First-principles data

- Sc3GaN4 [Cmmm], neutral N vacancy (next to 1 Ga and 5 Sc), 32-atom cell, from the pure elements: HSE06 (remark: doubtful: it includes the strain energy of another functional's geometry) ΔEf 3.9 eV